H₂I₃ [Fdd2]
functional: r2SCAN+rVV10
average Bader volume of H: 10.8 Å³
average Bader volume of I: 43.0 Å³

NaPbP₃O₉ [P-1]
functional: r2SCAN
average Bader volume of Na: 8.4 Å³
average Bader volume of Pb: 20.8 Å³
average Bader volume of P: 2.9 Å³
average Bader volume of O: 16.5 Å³

Y₂HfIr₄Si₃ [P-4m2]
functional: r2SCAN
average Bader volume of Y: 14.6 Å³
average Bader volume of Hf: 13.4 Å³
average Bader volume of Ir: 23.9 Å³
average Bader volume of Si: 12.5 Å³

CaAu₅Zn [I-4m2]
functional: r2SCAN
average Bader volume of Ca: 13.2 Å³
average Bader volume of Au: 21.4 Å³
average Bader volume of Zn: 12.4 Å³